DFT results

## InSb, Cd_{In} defect, with the pure elements as reservoirs
HSE06 results
remark: an unsure finite-size correction; not checked against measurements
energy of defect formation with the Fermi level at the gap centre: 0.56 eV
favored charge state for the Fermi level at the gap center: -1 e
formation energy at the VBM for charge state -1: 0.74 eV

## rutile MgF2 (space group P42/mnm), Br on F's site, with the pure elements as reservoirs
r2SCAN with HSE06 band edges results
remark: not checked against measurements
energy of defect formation with the Fermi level at the gap centre: 5.57 eV
favored charge state for the Fermi level at the gap center: 0.00 e

## GaAlSb2 (space group P-4m2), Ba on Ga's site, an ordered alloy, with the pure elements as reservoirs
r2SCAN+rVV10 with HSE06 band edges results
remark: not converged with the cell's size; not checked against measurements
energy of defect formation with the Fermi level at the gap centre: 0.64 eV
favored charge state for the Fermi level at the gap center: -1 e

## 2H-MoSe2, Rh_{Mo} defect, with the pure elements as reservoirs
HSE06 results
remark: a hybrid suits this metal reservoir poorly; not checked against measurements
energy of defect formation with the Fermi level at the gap centre: 2.73 eV
favored charge state for the Fermi level at the gap center: 0.00 e
formation energy at the VBM for charge state +1: 2.32 eV
formation energy at the VBM for charge state 0: 2.73 eV
formation energy at the VBM for charge state -1: 3.69 eV

## B-Ta2O5, Pd_{Ta} defect, with the pure elements as reservoirs
HSE06 results
remark: a hybrid suits this metal reservoir poorly; not checked against measurements
energy of defect formation with the Fermi level at the gap centre: 10.29 eV
favored charge state for the Fermi level at the gap center: -1 e
formation energy at the VBM for charge state 0: 11.40 eV
formation energy at the VBM for charge state -1: 12.66 eV
formation energy at the VBM for charge state -2: 15.18 eV
formation energy at the VBM for charge state -3: 18.04 eV

## InAl3As4 (space group P-43m, No. 215), P_{Al} defect, an ordered alloy, with the pure elements as reservoirs
r2SCAN with HSE06 band edges results
remark: not checked against measurements
energy of defect formation with the Fermi level at the gap centre: 3.17 eV
favored charge state for the Fermi level at the gap center: 1 e

## Ga7AlAs8 (space group F-43m), Sc on Ga's site, an ordered alloy, on the 24g site with 4 As neighbours at a mean 2.46 Å, with the pure elements as reservoirs
rev-vdW-DF2 with HSE06 band edges results
remark: not checked against measurements
energy of defect formation with the Fermi level at the gap centre: -0.44 eV
favored charge state for the Fermi level at the gap center: 0.00 e

## BiSbTe3 (space group P2/m, No. 10), B_{Te} defect, an ordered alloy, on the 2n site with 1 Sb + 2 Bi neighbours at a mean 3.04 Å, with the pure elements as reservoirs
rev-vdW-DF2 with HSE06 band edges results
remark: an unsure finite-size correction; not checked against measurements
energy of defect formation with the Fermi level at the gap centre: 3.50 eV
favored charge state for the Fermi level at the gap center: -1 e

## InAlP2 (space group P-4m2, No. 115), Co_{In} defect, with the pure elements as reservoirs
HSE06 results
remark: a hybrid suits this metal reservoir poorly; not checked against measurements
energy of defect formation with the Fermi level at the gap centre: 0.29 eV
favored charge state for the Fermi level at the gap center: -1 e
formation energy at the VBM for charge state 0: 1.11 eV
formation energy at the VBM for charge state -1: 1.42 eV

## tetragonal perovskite PbTiO3, Pd_{Ti} defect, with the pure elements as reservoirs
r2SCAN with HSE06 band edges results
remark: not checked against measurements
energy of defect formation with the Fermi level at the gap centre: 9.02 eV
favored charge state for the Fermi level at the gap center: -2 e

## Ge4SeS3 (space group P-1, No. 2), O_{S} defect, an ordered alloy, on the 2i site with 3 Ge neighbours at a mean 2.43 Å, with the pure elements as reservoirs
r2SCAN+rVV10 with HSE06 band edges results
remark: not checked against measurements
energy of defect formation with the Fermi level at the gap centre: -1.24 eV
favored charge state for the Fermi level at the gap center: 0.00 e

## Pb2ZrTiO6 (space group R3m, No. 160), Pt_{Pb} defect, on the 3a site with 9 O neighbours at a mean 2.77 Å, with the pure elements as reservoirs
rev-vdW-DF2 with HSE06 band edges results
remark: not checked against measurements
energy of defect formation with the Fermi level at the gap centre: 2.82 eV
favored charge state for the Fermi level at the gap center: 0.00 e

## LiNbO3-type LiTaO3, Fe_{Ta} defect, with the pure elements as reservoirs
rev-vdW-DF2 with HSE06 band edges results
remark: not checked against measurements
energy of defect formation with the Fermi level at the gap centre: 7.14 eV
favored charge state for the Fermi level at the gap center: -2 e

## MgZnSe2 (space group P-4m2, No. 115), Sc_{Zn} defect, an ordered alloy, with the pure elements as reservoirs
rev-vdW-DF2 with HSE06 band edges results
remark: not checked against measurements
energy of defect formation with the Fermi level at the gap centre: -1.72 eV
favored charge state for the Fermi level at the gap center: 1 e

## Ge4Se3S (space group P-1), Sr on Ge's site, an ordered alloy, on the 2i site with 1 S + 2 Se neighbours at a mean 2.53 Å, with the pure elements as reservoirs
rev-vdW-DF2 with HSE06 band edges results
remark: not converged with the cell's size; not checked against measurements
energy of defect formation with the Fermi level at the gap centre: -3.26 eV
favored charge state for the Fermi level at the gap center: 0.00 e

## monoclinic As2Se3, Cd_{As} defect, on the 4e site with 3 Se neighbours at a mean 2.42 Å, with the pure elements as reservoirs
HSE06 results
remark: not checked against measurements
energy of defect formation with the Fermi level at the gap centre: -0.14 eV
favored charge state for the Fermi level at the gap center: -1 e
formation energy at the VBM for charge state +3: -0.82 eV
formation energy at the VBM for charge state +1: -0.51 eV
formation energy at the VBM for charge state -1: 0.87 eV

## rhombohedral BaTiO3, Mo_{Ti} defect, with the pure elements as reservoirs
HSE06 results
remark: a hybrid suits this metal reservoir poorly; not checked against measurements
energy of defect formation with the Fermi level at the gap centre: 2.85 eV
favored charge state for the Fermi level at the gap center: 2 e
formation energy at the VBM for charge state +2: -1.31 eV
formation energy at the VBM for charge state +1: 1.29 eV
formation energy at the VBM for charge state 0: 4.17 eV
formation energy at the VBM for charge state -1: 7.12 eV

## Aurivillius-phase SrBi2Ta2O9 (space group Cmc21, No. 36), Fe_{Ta} defect, with the pure elements as reservoirs
r2SCAN with HSE06 band edges results
remark: not checked against measurements
energy of defect formation with the Fermi level at the gap centre: 7.11 eV
favored charge state for the Fermi level at the gap center: -2 e

## B-Nb2O5, Ar_{i} defect, with the pure elements as reservoirs
HSE06 results
remark: a lower state may be missing; not checked against measurements
energy of defect formation with the Fermi level at the gap centre: 4.95 eV
favored charge state for the Fermi level at the gap center: 0.00 e
formation energy at the VBM for charge state +4: -1.31 eV
formation energy at the VBM for charge state 0: 4.95 eV

## MgZn3Se4 (space group P-43m, No. 215), Ir_{Zn} defect, an ordered alloy, in the growth that favours it most, with chemical potentials relative to the elements of 0 eV for Ir and -1.08 eV for Zn
r2SCAN with HSE06 band edges results
remark: not checked against measurements
energy of defect formation with the Fermi level at the gap centre: 2.54 eV

## ferroelectric LiNbO3 (space group R3c, No. 161), Pd_{Nb} defect, with the pure elements as reservoirs
rev-vdW-DF2 with HSE06 band edges results
remark: not checked against measurements
energy of defect formation with the Fermi level at the gap centre: 9.21 eV
favored charge state for the Fermi level at the gap center: -1 e

## zinc-blende ZnS (space group F-43m), Cd on Zn's site, with the pure elements as reservoirs
r2SCAN with HSE06 band edges results
remark: not checked against measurements
energy of defect formation with the Fermi level at the gap centre: 0.52 eV
favored charge state for the Fermi level at the gap center: 0.00 e

## orthorhombic Sb2Se3, H_{i} defect, with the pure elements as reservoirs
rev-vdW-DF2 with HSE06 band edges results
remark: a lower state may be missing; not checked against measurements
energy of defect formation with the Fermi level at the gap centre: 0.35 eV
favored charge state for the Fermi level at the gap center: 1 e

## Ga3AlP4 (space group P-43m, No. 215), vanadium replacing Ga, an ordered alloy, with the pure elements as reservoirs
rev-vdW-DF2 with HSE06 band edges results
remark: not checked against measurements
energy of defect formation with the Fermi level at the gap centre: 1.22 eV
favored charge state for the Fermi level at the gap center: 0.00 e

## ZrSiO4 (space group I41/amd), B on O's site, with the pure elements as reservoirs
HSE06 results
remark: not checked against measurements
energy of defect formation with the Fermi level at the gap centre: 7.00 eV
favored charge state for the Fermi level at the gap center: 3 e
formation energy at the VBM for charge state +3: -2.68 eV
formation energy at the VBM for charge state +2: 1.03 eV
formation energy at the VBM for charge state +1: 4.82 eV
formation energy at the VBM for charge state -1: 14.14 eV

## Al4Sb3As (space group P-43m, No. 215), Ge_{As} defect, an ordered alloy, with the pure elements as reservoirs
rev-vdW-DF2 with HSE06 band edges results
remark: not checked against measurements
energy of defect formation with the Fermi level at the gap centre: 1.15 eV
favored charge state for the Fermi level at the gap center: -1 e

## MgZn7Se8 (space group F-43m, No. 216), Sc_{Zn} defect, an ordered alloy, on the 4b site with 4 Se neighbours at a mean 2.47 Å, with the pure elements as reservoirs
HSE06 results
remark: a hybrid suits this metal reservoir poorly; not checked against measurements
energy of defect formation with the Fermi level at the gap centre: -1.75 eV
favored charge state for the Fermi level at the gap center: 1 e
formation energy at the VBM for charge state +1: -3.00 eV

## luzonite Ga3AlAs4, Bi_{Ga} defect, an ordered alloy, with the pure elements as reservoirs
HSE06 results
remark: not checked against measurements
energy of defect formation with the Fermi level at the gap centre: 2.64 eV
favored charge state for the Fermi level at the gap center: 1 e
formation energy at the VBM for charge state +2: 1.42 eV
formation energy at the VBM for charge state +1: 1.80 eV
formation energy at the VBM for charge state 0: 2.65 eV

## GaAl3P4 (space group P-43m, No. 215), Ir_{Al} defect, an ordered alloy, with the pure elements as reservoirs
HSE06 results
remark: a hybrid suits this metal reservoir poorly; not checked against measurements
energy of defect formation with the Fermi level at the gap centre: 2.54 eV
favored charge state for the Fermi level at the gap center: 0.00 e
formation energy at the VBM for charge state +2: 1.34 eV
formation energy at the VBM for charge state +1: 1.66 eV
formation energy at the VBM for charge state 0: 2.54 eV
formation energy at the VBM for charge state -1: 4.06 eV

## rhombohedral MoS2, Pb_{Mo} defect, with the pure elements as reservoirs
r2SCAN+rVV10 with HSE06 band edges results
remark: not checked against measurements
energy of defect formation with the Fermi level at the gap centre: 6.55 eV
favored charge state for the Fermi level at the gap center: -1 e

## CuAu-ordered GaAlAs2 (space group P-4m2, No. 115), Pd_{i} defect, an ordered alloy, with the pure elements as reservoirs
HSE06 results
remark: a lower state may be missing; a hybrid suits this metal reservoir poorly; not checked against measurements
energy of defect formation with the Fermi level at the gap centre: 0.65 eV
favored charge state for the Fermi level at the gap center: 0.00 e
formation energy at the VBM for charge state +1: 0.57 eV
formation energy at the VBM for charge state 0: 0.65 eV

## MgAl2O4 spinel (space group Fd-3m, No. 227), Mn_{Mg} defect, with the pure elements as reservoirs
r2SCAN with HSE06 band edges results
remark: not checked against measurements
energy of defect formation with the Fermi level at the gap centre: 2.14 eV
favored charge state for the Fermi level at the gap center: 0.00 e